Simulation summary

* BP (space group #216), helium interstitial at a coherent twin boundary (CTB) lying on (111), ortho-twin, in the 0 charge state: PBEsol on rescaled r²SCAN geometries (VASP) (remark: not checked against measurements) ΔE_seg, most favourable site in the fault, negative values favouring segregation -0.522 eV
* amorphous oxide with a metal composition of In:Ga:Zn = 1:3:6, Zn atom (bonded to 4 O; 3.90 Å from the defect) at an O vacancy (charge +2; the missing O was bonded to 4 Zn; nearest metals Zn at 2.1 Å, Zn at 2.6 Å, Zn at 2.8 Å, Zn at 2.9 Å and Ga at 3.5 Å): LAK on r²SCAN geometries (remark: such values missed their lab check; a learned potential made the glass) C_Q (e²qQ/h) of ⁶⁷Zn 27.6 MHz
* HfZrO4 (space group #7), Mn substitutional on Hf, polar orthorhombic phase, Hf and Zr in alternate (001) planes, charge -2, spin 5/2, about C1 symmetry, nucleus: Hf with 7 O at 2.05 to 2.28 Å, 3.69 Å from the atom with the most spin: HSE06 (remark: hardly checked against measurements for such a metal; the isotropic part lacks core polarization) ¹⁷⁷Hf Fermi contact hyperfine interaction 0.71 MHz, dipolar ¹⁷⁷Hf hyperfine coupling constant T (A∥ = a_iso + 2T) 0.09 MHz
* LuCu2 (space group Imma): r²SCAN + spin-orbit coupling (remark: not checked against measurements) specific Sharvin conductance, (111) plane 0.698 ×10¹⁵ S/m², direction-averaged specific Sharvin conductance 0.626 ×10¹⁵ S/m²
* the aqueous reaction HF + H5FO9Si6 (SMILES F[Si]12O[SiH]3O[SiH]4O[SiH](O3)O[SiH](O[SiH](O4)O1)O2) → H6F2O9Si6 (SMILES O[SiH]1O[SiH]2O[SiH](O1)O[SiH]1O[SiH](O2)O[Si](F)(F)O1), undissociated molecules at 1 mol/L in pure water, no explicit solvent: LC-ωPBE-D3(BJ)/SMD//B3LYP-D4 (remark: checked against only a few measurements; the continuum hydrates HF too weakly) reaction Gibbs energy ΔrG at 25 °C -7.9 kJ mol⁻¹
* 4H-SiC (space group #186), Be–Sc defect pair (Be_Si–Sc_Si), 4H polytype, charge -2, spin 1/2, on the hexagonal site of Si and the quasi-cubic site of Si, about Cs symmetry, nucleus: C with 3 Si at 1.84 Å and 1 Be at 1.87 Å, 2.93 Å from the atom with the most spin, mean of 2 alike: r²SCAN on HSE06 geometries local spin population from Voronoi analysis 0.036 electrons
* the reaction Ir(cod)* → Ir* + cod* on Ir(100), cod: 1,5-cyclooctadiene: harmonic transition-state theory on r²SCAN+rVV10//rev-vdW-DF2 (remark: the same calculation in rev-vdW-DF2 missed its lab check on barriers; a much lower path may exist; no saddle was found on the path) log10(k1/s⁻¹), forward step, T = 200 °C -1.9, log10(k1/s⁻¹), forward step, T = 300 °C 0.8, log10(k1/s⁻¹), forward step, T = 400 °C 2.7, log10 of the reverse reaction rate per site in s⁻¹ at unit coverages and 300 °C 4.7
* bare monoclinic HfO2(001), ordered monolayer of the sulfonic acid C10H5F17O3S (R-SO3H → RSO3* + H*, R = 1H,1H,2H,2H-perfluorodecyl, H* on a surface anion), 2.53 molecules per nm², 2 per cell: optB88-vdW on rev-vdW-DF2 geometries (remark: this kind of calculation missed its lab check; such changes were mostly too negative; the surface may rebuild to a lower form; includes a rearrangement of the surface) work function change upon coating (vacuum level shift, no band bending) -0.53 eV